Computed values

HSE06 hybrid DFT gives Ga$_5$LuNd$_2$O$_{12}$ (No. 98) (remark: 4f levels left out) a calculated band gap of 5.0 eV.
r2SCAN meta-GGA gives LiLuAl4C4 (P-3m1) a calculated band gap of 0.5 eV.
HSE06 hybrid DFT gives BeSiPON3 (P21/m) a calculated band gap of 4.7 eV.
HSE06 hybrid DFT gives Zn$_4$SiO$_6$ (No. 82) a calculated band gap of 3.7 eV.
HSE06 hybrid DFT gives GaN (No. 226) a calculated band gap of 3.3 eV. In experiments on GaN (P63mc), the band gap is 3.44 eV (direct).
r2SCAN meta-GGA predicts that Fe$_3$CoS$_4$ (No. 121) has a calculated band gap of 0.0 eV.
r2SCAN+rVV10 predicts that CNOF$_5$ (No. 1) has a calculated band gap of 3.7 eV.
r2SCAN meta-GGA gives Ga$_2$CoMn (No. 62) a calculated band gap of 0.0 eV.
HSE06 hybrid DFT gives MgZn2N2 (P-3m1) a calculated band gap of 1.4 eV.
r2SCANh predicts that NbZrBiPbO$_7$ (No. 76) has a calculated band gap of 3.6 eV.
HSE06 hybrid DFT gives Ti$_3$Al$_4$O$_{12}$ (No. 12) a calculated band gap of 4.2 eV.
DD-r2SCANH with spin-orbit coupling gives InLiSi$_2$N$_4$ (No. 82) a calculated band gap of 4.9 eV.
r2SCAN meta-GGA gives NiTaVO6 (C2/m) a calculated band gap of 1.8 eV.
r2SCAN meta-GGA predicts that Mg2HfTiN4 (R-3m) has a calculated band gap of 1.0 eV.
r2SCAN meta-GGA gives ZrBiO$_4$ (No. 2) a calculated band gap of 1.5 eV.
HSE06 hybrid DFT gives Ba2AgF8 (Immm) a calculated band gap of 3.0 eV.
DFT (PBEsol) gives Sc$_2$AuZn$_4$NaO$_8$ (No. 166) a calculated band gap of 0.8 eV.
r2SCANh gives AuAgK$_2$S$_2$ (No. 12) a calculated band gap of 2.9 eV.
HSE06 hybrid DFT predicts that rhombohedral MoS$_2$ has a calculated band gap of 1.4 eV.
HSE06+D3 predicts that ZnAg$_2$GeTe$_4$ (No. 82) has a calculated band gap of 1.1 eV.
HSE06 hybrid DFT gives NdYbHf2Si8C3N11 (P1) (remark: 4f levels left out) a calculated band gap of 2.2 eV.
r2SCAN meta-GGA gives Co$_3$Te$_4$ (No. 227) a calculated band gap of 0.0 eV.
HSE06 hybrid DFT gives Sn$_2$MgCaO$_6$ (No. 146) a calculated band gap of 4.5 eV.
G0W0 with spin-orbit coupling gives HfAs$_2$O$_7$ (No. 14) a calculated band gap of 7.5 eV.
DD-RSH-CAM with spin-orbit coupling predicts that Al$_2$AgLiTe$_4$ (No. 82) has a calculated band gap of 3.0 eV.
r2SCAN+rVV10 predicts that LuBiB$_{15}$C$_{11}$N$_{15}$H$_{26}$Te$_3$ (No. 1) has a calculated band gap of 1.5 eV.
HSE06 hybrid DFT gives BeB$_2$CN$_4$ (No. 121) a calculated band gap of 5.6 eV.
r2SCAN+U gives Y3Cu3O8 (Cmc21) a calculated band gap of 0.8 eV.
DD-r2SCANH with spin-orbit coupling gives ZnSiSe$_3$ (No. 8) a calculated band gap of 1.7 eV.
r2SCAN meta-GGA gives InOs$_4$Sc$_3$ (No. 229) a calculated band gap of 0.0 eV.
r2SCANh predicts that Nb$_7$LaO$_{19}$ (No. 150) has a calculated band gap of 3.4 eV.
HSE06 hybrid DFT gives Sn$_3$Ca$_9$O$_2$ (No. 164) a calculated band gap of 0.5 eV.